crystal; system; method; remark; quadrupole coupling C_Q of ⁷¹Ga [MHz]
InGaZnO₄ with an amorphous structure; "Ga atom (bonded to 4 O; 3.45 Å from the defect) at an O vacancy (charge 0; the missing O was bonded to 1 In and 3 Zn; nearest metals In at 1.6 Å, Zn at 1.8 Å, Zn at 2.2 Å, Zn at 2.6 Å and In at 3.2 Å)"; LAK on r2SCAN geometries; "such values missed their lab check; a learned potential made the glass"; 17.9